DFT results

According to PBE+D3(BJ), CsKO (F-43m) (+0.8% biaxial strain in the (111) plane) has a strain energy of 0.013 meV/atom and a mean in-plane stress (negative in compression) of -0.013 GPa.